Calculations on a Zn atom (neighbours O at 1.92, 1.99, 2.02 and 2.22 Å; nearest metal In at 2.95 Å) in a-InGaZnO4 at a low density of 5.53 g/cm³ (defect-free, quenched sample 2) with r2SCAN ΔSCF (remark: not checked against measurements; a learned potential made the glass) yield a Zn 2p BE shift vs. mean Zn BE of the defect-free film of 0.00 eV.
Calculations on a Zn atom (neighbours O at 1.94, 1.97 and 2.11 Å; H at 1.77 and 1.79 Å; nearest metal In at 2.87 Å; 1.77 Å from the defect) at an O vacancy holding two H (charge 0; as two H on metals; the missing O was bonded to 3 In and 1 Zn; nearest metals Zn at 1.9 Å, In at 2.1 Å, In at 2.2 Å, In at 2.7 Å and Zn at 3.2 Å) in amorphous In-Zn oxide (In:Zn = 1:1) with HSE06 ΔSCF on r2SCAN geometries (remark: not checked against measurements; a learned potential made the glass) yield a Zn 2p BE shift vs. mean Zn BE of the defect-free film of 0.01 eV.
With HSE06 ΔSCF on r2SCAN geometries, we obtain for Zn on Sn's site next to a vacancy of O in rutile SnO2 in P42/mnm (charge 0, atom: Zn with 5 O at 1.96 to 2.10 Å, part of the defect) (remark: such values missed their lab check, which had only other elements) a Zn 2p binding energy minus that of zinc substituting for tin in charge state -2 of 1.21 eV.
Calculations on a Zn atom (neighbours O at 1.95, 1.96 and 2.15 Å; H at 1.64 Å; nearest metal Ga at 2.81 Å; 1.64 Å from the defect) at an O vacancy holding one H (charge -1; as H on metal; the missing O was bonded to 2 Ga and 2 Zn; nearest metals Ga at 1.5 Å, Ga at 1.6 Å, Zn at 1.9 Å, Zn at 2.4 Å and Zn at 2.9 Å) in amorphous Ga-Zn oxide (Ga:Zn = 1:1) with HSE06 ΔSCF on r2SCAN geometries (remark: not checked against measurements; a learned potential made the glass; metals trap two of the electrons, and in HSE06 such forms are almost never as stable as charge +1; without the cell's charged background, about 0.2 eV higher per unit of positive charge) yield a Zn 2p BE shift vs. mean Zn BE of the defect-free film of -0.30 eV.